First-principles data

compound; symmetry; theory; electron density of states mass [m_e]; effective density of conduction states at 300 K [per cm³]; distance to the next conduction band [eV]; hole mass [m_e]; hole density of states mass [m_e]; effective density of valence states at 300 K [per cm³]
CoAsP; P21/c, no. 14; r2SCAN; 2.5; 1e+20; 0.00; 0.61; 1.1; 2.8e+19